Q: What does r2SCAN+rVV10 give for hexagonal BeNSSc [P6_3mc, #186]?
A: The net magnetization is 0.00 Bohr magnetons per atom.

Q: What does r²SCAN give for RbNbO3 [I4/m]?
A: The net magnetization is 0.00 Bohr magnetons per atom.

Task: estimate the r²SCAN result for tetragonal GeVZr [I4/mmm, #139].
Answer: net magnetization 0.00 Bohr magnetons per atom

Task: estimate the rev-vdW-DF2 result for triclinic Br6PtSe2 [P-1, #2].
Answer: net magnetization 0.00 Bohr magnetons per atom

Q: What does r²SCAN give for hexagonal AgSbSr [P-6m2, #187]?
A: The net magnetization is 0.00 Bohr magnetons per atom.

Q: What does PBEsol give for tetragonal Cu5LiSi2 [P4/mmm, #123]?
A: The net magnetization is 0.00 Bohr magnetons per atom.

Task: estimate the r²SCAN result for SrZrSiO5 [C2/c].
Answer: net magnetization 0.00 Bohr magnetons per atom

Q: What does r²SCAN give for tetragonal CaCo2Zn2 [I4/mmm, #139]?
A: The net magnetization is 0.00 Bohr magnetons per atom.

Q: What does r²SCAN give for triclinic Cu3MnO5 [P-1, #2]?
A: The net magnetization is 0.00 Bohr magnetons per atom.

Q: What does r²SCAN give for Ba2Gd2Co4O11 [Pmmm]?
A: The net magnetization is 0.23 Bohr magnetons per atom.

Task: estimate the r2SCAN+rVV10 result for trigonal BrCsF2Tl2 [P-3m1, #164].
Answer: net magnetization 0.00 Bohr magnetons per atom

Q: What does HSE06 give for cubic BaO3Sn [Pm-3m, #221]?
A: The net magnetization is 0.00 Bohr magnetons per atom.

Task: estimate the r²SCAN result for orthorhombic Li3N3O2P2 [Cmc2_1, #36].
Answer: net magnetization 0.00 Bohr magnetons per atom

Task: estimate the PBE+U result for rhombohedral Cl4CsMn [R-3, #148].
Answer: net magnetization 0.67 Bohr magnetons per atom

Q: What does r²SCAN give for VCrH4 [I41/amd]?
A: The net magnetization is 0.00 Bohr magnetons per atom.

Q: What does r²SCAN give for hexagonal BiHf4Te3 [P-6m2, #187]?
A: The net magnetization is 0.00 Bohr magnetons per atom.

Q: What does PBE give for cubic Ni4TiZn3 [Im-3m, #229]?
A: The net magnetization is 0.00 Bohr magnetons per atom.

Q: What does PBE give for orthorhombic B5SiTa3 [Cmcm, #63]?
A: The net magnetization is 0.00 Bohr magnetons per atom.

Q: What does HSE06 give for monoclinic BeC2CaO6 [C2, #5]?
A: The net magnetization is 0.00 Bohr magnetons per atom.

Q: What does r²SCAN give for K2HP3O9 [P1]?
A: The net magnetization is 0.00 Bohr magnetons per atom.

Q: What does PBE give for Gd2PtAl6Si4 [R-3m]?
A: The net magnetization is 0.00 Bohr magnetons per atom.

Task: estimate the PBE result for orthorhombic CoMoO6Te [P2_12_12, #18].
Answer: net magnetization 0.00 Bohr magnetons per atom

Q: What does PBEsol give for rhombohedral C2MnN2Pt [R-3m, #166]?
A: The net magnetization is 0.00 Bohr magnetons per atom.

Q: What does r2SCAN+U give for monoclinic FeLa3O5 [Cm, #8]?
A: The net magnetization is 0.00 Bohr magnetons per atom.

Q: What does PBE give for cubic ordered Ga0.5Al0.5F2 [F-43m, #216]?
A: The net magnetization is 0.00 Bohr magnetons per atom.

Task: estimate the r²SCAN result for tetragonal LiTlZr2 [P4/mmm, #123].
Answer: net magnetization 0.00 Bohr magnetons per atom

Task: estimate the r2SCAN+rVV10 result for orthorhombic Cs2Mn3O4 [Ibam, #72].
Answer: net magnetization 0.00 Bohr magnetons per atom

Task: estimate the r²SCAN result for cubic F3KPt [Pm-3m, #221].
Answer: net magnetization 0.00 Bohr magnetons per atom

Task: estimate the r²SCAN result for orthorhombic Al4Co2Ga [Cmcm, #63].
Answer: net magnetization 0.00 Bohr magnetons per atom

Q: What does r²SCAN give for orthorhombic Ge2KN3 [Pbcn, #60]?
A: The net magnetization is 0.00 Bohr magnetons per atom.

Task: estimate the HSE06 result for monoclinic HfO5Y2 [Cc, #9].
Answer: net magnetization 0.00 Bohr magnetons per atom

Q: What does PBE give for SrCa5Sn3 [Cccm]?
A: The net magnetization is 0.00 Bohr magnetons per atom.